DFT results

We ran r2SCAN on r2SCAN+rVV10 geometries on a surface O atom (bonded to Si, and to Si of the adsorbate; 0.4 Å below the adsorbate-free surface's top heavy atom) beside the adsorbed product of the step O-H* + SiMe3(OEt) → O-SiMe2(OEt)* + CH4 on amorphous SiO2 surface with OH at an areal density of 4.1 nm⁻² (at a coverage of 0.69/nm²) (remark: one small patch, and a learned potential made the glass; the surface is metastable, as it has a lower form; the product may have lower forms) and found that its Bader charge of O (ground state) is -1.63 e and its Bader charge of O (with the core hole, counting its charge) is -0.91 e.